First-principles data

Compound  Symmetry  Theory  Bulk modulus [GPa]
VTeSe4  C2/m  rVV10  36
ordered Hf0.2Zr0.8Zn  P4/mmm  PBEsol  120
Co3Pt5  P4/mmm  MACE-MPA-0 (machine-learned potential)  248
V5Pd7  C2/m  PBEsol  220
Rh4Pt5  I4/mmm  PBEsol  292
ordered Zn0.2Hg0.8Se0.4Te0.6  Cm  Stillinger-Weber (force field)  49
ordered Cd0.4Hg0.6S0.2Te0.8  Cm  Stillinger-Weber (force field)  47
ordered Cs2.5K0.5H2F  C2/m  PBEsol  13